First-principles data

formula, symmetry, method, cell volume per atom [Å3/atom]
Au2Ag2In, "C2/c, #15", PET-OMat-S (machine-learned potential), 18.7